[SevenNet-0 (machine-learned potential)] SnGeSi₄O₁₂ [C222] (remark: doubtful: the cell and its end members may not have kept one structure): enthalpy of mixing ΔH_mix from the C222 end members GeSi₂O₆ and SnSi₂O₆ = 4.281 meV per atom